Computed values

sapphire (alumina), complex formed by a magnesium atom occupying an aluminum lattice site and a nitrogen atom occupying an oxygen lattice site, charge +3, spin 1/2, about C1 symmetry, nucleus: O with 1 N at 1.35 Å and 3 Al at 1.97 to 2.15 Å, 1.35 Å from the atom with the most spin by r²SCAN on HSE06 geometries (remark: in a test radical the isotropic part was over 25% off the all-electron value) => ¹⁷O isotropic hyperfine coupling constant -18.5 MHz, A_dip(¹⁷O) (A∥ = A_iso + 2A_dip) -19.6 MHz
ferroelectric orthorhombic hafnium oxide, complex formed by a scandium atom occupying a hafnium lattice site and a tantalum atom occupying a hafnium lattice site, charge -1, spin 1/2, about C1 symmetry, nucleus: O with 1 Ta at 2.13 Å and 3 Hf at 2.13 to 2.24 Å, 2.13 Å from the atom with the most spin by PBEsol on HSE06 geometries (remark: the electron may be partly the host's own) => ¹⁷O isotropic hyperfine coupling constant 1.55 MHz, A_dip(¹⁷O) (A∥ = A_iso + 2A_dip) -3.31 MHz, ¹⁷O nuclear quadrupole coupling e²Qq/h 0.94 MHz, Voronoi atomic spin population ρ 0.040 electrons
monoclinic ZrO2 in P21/c, C on O's site next to Ca on Zr's site, charge -1, spin 1/2, on the O site with 3 Zr at a mean 2.09 Å, about C1 symmetry, nucleus: O with 1 C at 1.44 Å and 3 Zr at 2.22 to 2.25 Å, 1.44 Å from the atom with the most spin by DD-PBE0 on HSE06 geometries => ¹⁷O isotropic hyperfine coupling constant -9.33 MHz, A_dip(¹⁷O) (A∥ = A_iso + 2A_dip) -12.3 MHz, ¹⁷O nuclear quadrupole coupling e²Qq/h -6.76 MHz, Voronoi atomic spin population ρ 0.076 electrons